Calculated properties

At the r2SCAN meta-GGA level, W2IrPt (Pmm2) shows an enthalpy of formation of -0.3 eV per atom. At the r2SCAN meta-GGA level, Zr4Pt2In5 (P2/m) shows an enthalpy of formation of -0.7 eV per atom. According to r2SCAN meta-GGA, SrLaPt2As2 (P-3m1) has an enthalpy of formation of -1.3 eV per atom. At the r2SCAN meta-GGA level, RbTbMo<sub>2</sub>O<sub>8</sub> (P-3m1, trigonal) shows an enthalpy of formation of -2.6 eV per atom. At the r2SCAN+U level, Y2ZnNiO6 (R-3) shows an enthalpy of formation of -2.5 eV per atom. At the r2SCAN+rVV10 level, C<sub>15</sub>H<sub>18</sub>O<sub>4</sub> (P2<sub>1</sub>, monoclinic) shows an enthalpy of formation of -0.3 eV per atom. According to r2SCAN+rVV10, C<sub>16</sub>H<sub>12</sub>N<sub>2</sub> (P2<sub>1</sub>/c, monoclinic) has an enthalpy of formation of 0.0 eV per atom. At the r2SCAN meta-GGA level, Ca7Mg (I4/mmm) shows an enthalpy of formation of 0.0 eV per atom. At the r2SCAN meta-GGA level, Ag<sub>3</sub>OsCl<sub>2</sub>F<sub>6</sub> (C2/m, monoclinic) shows an enthalpy of formation of -1.4 eV per atom. According to r2SCAN meta-GGA, Ti<sub>4</sub>TaMn<sub>5</sub> (P4/mmm, tetragonal) has an enthalpy of formation of -0.1 eV per atom. According to r2SCAN+rVV10, C<sub>16</sub>H<sub>15</sub>BrCl<sub>3</sub>NO<sub>2</sub> (P-1, triclinic) has an enthalpy of formation of -0.2 eV per atom. According to r2SCAN meta-GGA, Rb<sub>3</sub>Ag<sub>2</sub>ZnF<sub>9</sub> (P-3m1, trigonal) has an enthalpy of formation of -2.3 eV per atom.